r2SCAN+rVV10 predicts that the reaction Cl* + H* → HCl (ligand's removal by adsorbed hydrogen; following HCl → Cl* + H*) on bare Ta(110) (1.23 nm² cell) has a zero-point energy correction to the reaction energy to the separated products of -0.04 eV.
r2SCAN+rVV10 predicts that the reaction Zr-O + HCl → Zr-Cl + H-O of one molecule with one Zr-O bond in amorphous Zr2Al2O7 (at one 2.06 Å bond picked for a low transition state, with the attacked Zr bonded to 7 O, and the leaving O to 1 Al and 2 Zr at angles of 101° and 137° to the bond) (remark: a learned potential made the glass; other bonds change too; the molecule falls apart with no barrier; the attacked bond doesn't fully break) has a zero-point energy correction to the reaction energy (relative to the free gas and the empty glass) of 0.17 eV.
r2SCAN+rVV10 predicts that the etch step (*Ge)2(*GeH)GeF + F2(g) → (*Ge)(*GeH)GeF2 + *GeF (F2 breaking the Ge-Ge back bond) on H-Ge(100) surface (2×1, 1 H on each dimer atom) (1.28 nm² cell) has a ΔZPE of reaction, from isolated reactants to product of 0.05 eV.
r2SCAN+rVV10 gives the etch step (*Si)(*SiH)2Si• + SF4(g) → (*Si)(*SiH)2SiF + SF3(g) (the dangling bond taking F from SF4) on Si(110) with a monolayer of H (one on each outermost Si atom) (1.25 nm² cell) (remark: a structure isn't fully relaxed) a ΔZPE of reaction (isolated reactants to isolated products) of -0.04 eV.
r2SCAN+rVV10 predicts that the reaction O-AlMe(OiPr)* + OH → O-Al(OiPr)(CH2)* + H2O (hydrogen abstraction by a radical; following O-H* + AlMe2(OiPr) → O-AlMe(OiPr)* + CH4; the grafted Al is bonded to one O and one OH of the surface) on α-cristobalite SiO2(101) with 4.9 single silanols per nm² (1.63 nm² cell) has a ΔZPE (separated reactants → separated products) of -0.01 eV.
r2SCAN+rVV10 predicts that the etch step (*N)2(*NH)Si(NH2) + HCl(g) → (*N)2(*NH)SiCl + NH3(g) (HCl replacing NH2) on β-Si3N4(0001) terminated with 6.0 NH2/nm² and 6.0 NH/nm² (1.50 nm² cell) has a ΔZPE of reaction (separated reactants → separated products) of 0.06 eV.
r2SCAN+rVV10 predicts that the etch step (*N)2(*NH)GaBr → the surface without it + GaBr(g) (GaBr leaving; once the site has reacted with 1 HBr) on bare GaN(10-10) (0.99 nm² cell) has a zero-point correction to the reaction energy to the separated products of -0.11 eV.